Simulation summary

ordered In0.5Ga0.25Al0.25P in P-4m2 by PBE -> direction-averaged hole mass mh (harmonic mean) 0.199 m₀, modulus of rigidity (Hill average) 38.66 GPa, Hill Young's modulus EH 97.70 GPa, single-crystal elastic constant C11 128.2 GPa, single-crystal elastic constant C12 27.09 GPa